Simulation summary

Within r2SCAN shifted to the HSE06 gap, MnC4N6 [Pnnm] is found to have a refractive index at 589 nm (along a) of 1.51, a refractive index at 589 nm (along b) of 1.54 and a refractive index at 589 nm (along c) of 2.05.

Within r2SCAN+U shifted to the HSE06 gap, FeCr2TiO6 (iron chromium titanium oxide) [P1] is found to have a refractive index at 589 nm (at 25° from c) of 2.46, a refractive index at 589 nm (at 36° from b) of 2.52 and a refractive index at 589 nm (at 35° from a) of 2.66.

Tl3IrF6 (thallium iridium fluoride) [Immm] was studied in r2SCAN shifted to the HSE06 gap, where its refractive index at 589 nm (along a) equals 1.88, its refractive index at 589 nm (along b) equals 1.84 and its refractive index at 589 nm (along c) equals 1.88.

Within r2SCAN+rVV10 shifted to the HSE06 gap, Rb2YAcS4 (rubidium yttrium actinium sulfide) [P2/m] is found to have a refractive index at 589 nm (perpendicular to the ab plane) of 2.12, a refractive index at 589 nm (along b) of 2.22 and a refractive index at 589 nm (along a) of 2.23.

MgMnCrS4 [C2/c] was studied in r2SCAN shifted to the HSE06 gap, where its refractive index at 589 nm (nearly perpendicular to the bc plane) equals 2.50, its refractive index at 589 nm (at 7° from c) equals 2.76 and its refractive index at 589 nm (along b) equals 3.06.

Cs7Au5O2 [Immm] was studied in r2SCAN shifted to the HSE06 gap, where its refractive index at 589 nm (along a) equals 2.21, its refractive index at 589 nm (along b) equals 2.22 and its refractive index at 589 nm (along c) equals 2.35.

Cs7Cu6F19 (cesium copper fluoride) [P21/c] was studied in r2SCAN shifted to the HSE06 gap, where its refractive index at 589 nm (at 48° from a) equals 1.53, its refractive index at 589 nm (at 41° from c) equals 1.55 and its refractive index at 589 nm (along b) equals 1.55.

Co3(C4O4)2(OH)2 [C2/m] was studied in r2SCAN shifted to the HSE06 gap, where its refractive index at 589 nm (at 26° from a) equals 1.70, its refractive index at 589 nm (along b) equals 1.74 and its refractive index at 589 nm (at 26° from c) equals 1.87.

IrSe2F [P3m1] was studied in r2SCAN+rVV10 shifted to the HSE06 gap, where its refractive index at 589 nm (across c) equals 3.90 and its refractive index at 589 nm (along c) equals 2.84.

Within r2SCAN shifted to the HSE06 gap, As2 Mg1 Se4 [C2/m] is found to have a refractive index at 589 nm (nearly perpendicular to the bc plane) of 4.23, a refractive index at 589 nm (at 3° from c) of 5.34 and a refractive index at 589 nm (along b) of 5.88.

Fr2AgNiF6 [I4/mmm] was studied in r2SCAN+U shifted to the HSE06 gap, where its refractive index at 589 nm (across c) equals 2.91 and its refractive index at 589 nm (along c) equals 1.74.

Within r2SCAN+rVV10 shifted to the HSE06 gap, C18H12CuKN2O2 [P-1] is found to have a refractive index at 589 nm (at 20° from a) of 1.91, a refractive index at 589 nm (at 31° from c) of 2.02 and a refractive index at 589 nm (at 50° from b) of 2.73.

Within r2SCAN+U shifted to the HSE06 gap, Ni1 O8 P2 Sr1 [C2/m] is found to have a refractive index at 589 nm (at 36° from a) of 2.18, a refractive index at 589 nm (at 31° from c) of 2.48 and a refractive index at 589 nm (along b) of 2.55.

C2H7N7O [P21/c] was studied in r2SCAN+rVV10 shifted to the HSE06 gap, where its refractive index at 589 nm (at 15° from a) equals 1.51, its refractive index at 589 nm (along b) equals 1.79 and its refractive index at 589 nm (at 25° from c) equals 1.80.

Within r2SCAN shifted to the HSE06 gap, Zn5Se4S [P3m1] is found to have a refractive index at 589 nm (across c) of 2.55 and a refractive index at 589 nm (along c) of 2.57.

Within r2SCAN+rVV10 shifted to the HSE06 gap, C19H15BrO3 [P-1] is found to have a refractive index at 589 nm (at 48° from b) of 1.65, a refractive index at 589 nm (at 42° from b) of 1.97 and a refractive index at 589 nm (at 33° from a) of 2.29.

Within r2SCAN+rVV10 shifted to the HSE06 gap, CaAl2Te4 (calcium aluminum telluride) [I422] is found to have a refractive index at 589 nm (across c) of 2.87 and a refractive index at 589 nm (along c) of 3.15.

CsK2AgS2 [Pnnm] was studied in r2SCAN+rVV10 shifted to the HSE06 gap, where its refractive index at 589 nm (along a) equals 2.14, its refractive index at 589 nm (along b) equals 2.01 and its refractive index at 589 nm (along c) equals 1.95.

As1 Ba4 I2 N1 [P2/m] was studied in r2SCAN+rVV10 shifted to the HSE06 gap, where its refractive index at 589 nm (along b) equals 2.65, its refractive index at 589 nm (at 9° from c) equals 2.69 and its refractive index at 589 nm (nearly perpendicular to the bc plane) equals 2.73.

Sb1 Se3 Sr1 [P212121] was studied in r2SCAN+rVV10 shifted to the HSE06 gap, where its refractive index at 589 nm (along a) equals 4.45, its refractive index at 589 nm (along b) equals 3.31 and its refractive index at 589 nm (along c) equals 5.44.

Within r2SCAN+rVV10 shifted to the HSE06 gap, C10H8Br2N2Zn [C2/c] is found to have a refractive index at 589 nm (at 24° from c) of 1.64, a refractive index at 589 nm (along b) of 1.93 and a refractive index at 589 nm (at 13° from a) of 2.08.

C13H14MnNO3 [C2] was studied in r2SCAN+rVV10 shifted to the HSE06 gap, where its refractive index at 589 nm (along b) equals 1.77, its refractive index at 589 nm (at 8° from a) equals 1.77 and its refractive index at 589 nm (nearly perpendicular to the ab plane) equals 1.86.

Within r2SCAN+U shifted to the HSE06 gap, O24 P6 Sb1 V5 [P1] is found to have a refractive index at 589 nm (at 34° from b) of 1.61, a refractive index at 589 nm (at 47° from a) of 1.90 and a refractive index at 589 nm (at 57° from c) of 1.93.

Sr6Mg7H26 (strontium magnesium hydride) [C2/m] was studied in r2SCAN shifted to the HSE06 gap, where its refractive index at 589 nm (at 64° from a) equals 1.99, its refractive index at 589 nm (at 25° from c) equals 2.00 and its refractive index at 589 nm (along b) equals 2.01.